Simulation summary

MoH2S2 (P-6m2, No. 187) by GW (G0W0 from r2SCAN) -> computed band gap 2.12 eV
xenotime YPO4 (I41/amd, No. 141) by LDA -> density 4.42 g/cm³; vs lab value: density 4.31 g/cm³
Sr3InGeI5 (P3m1, No. 156) by HSE06 -> computed band gap 0.85 eV
CaNi2Al2 (I4/mmm) by r²SCAN -> volume 17.1 Å³ per atom
K2P3 (potassium phosphide) (Fmmm, No. 69) by HSEsol -> computed least direct gap 1.22 eV, density 2.03 g/cm³, energy above competing phases -6 meV/atom
Rb2Au2Sb (rubidium gold antimonide) (P-3m1, No. 164) by r²SCAN -> density 6.57 g/cm³, energy above competing phases 43 meV/atom, cohesive energy 2.65 eV/atom
PbBiO2I (Pnma, No. 62) by r2SCAN+rVV10 -> density 8.58 g/cm³, energy above competing phases -60 meV/atom, cohesive energy 3.82 eV/atom
Mn-Pd-Pt compound Mn6Pd3Pt7 (Pm-3m, No. 221) by r²SCAN -> largest atomic moment 4.05 μB, magnetisation 0.00 T, size of the spin polarisation at Fermi level 0.0 %, lead of parallel spins over the best other order -139 meV per magnetic atom
LiScS2 (lithium scandium sulfide) (R-3m, No. 166) by r²SCAN -> volume 17.9 Å³ per atom
Mn5Se4Br2 (C2, No. 5) by r2SCAN+rVV10 -> density 4.49 g/cm³, energy above competing phases 108 meV/atom, cohesive energy 3.73 eV/atom
PbSbO2I (C2/m, No. 12) by vdW-DF-cx -> volume 21.4 Å³ per atom
KCrCl3 (potassium chromium chloride) (Pnma, No. 62) by PBE -> volume 24.4 Å³ per atom
Cs2HgTe (cesium mercury telluride) (Fm-3m, No. 225) by HSE06 -> computed least direct gap 2.69 eV
Li5AgS3 (lithium silver sulfide) (Imm2, No. 44) by G0W0 from r2SCAN -> computed excess of the least direct gap over the band gap by G0W0, before the exciton 0.00 eV
Ag3GdCl6 (silver gadolinium chloride) (R-3, No. 148) by PBE -> largest atomic moment 6.88 μB, magnetisation 0.18 T, lead of parallel spins over the best other order 0.0 meV per magnetic atom
MgPtBr4 (magnesium platinum bromide) (P-42c, No. 112) by HSE06 -> computed band gap 2.40 eV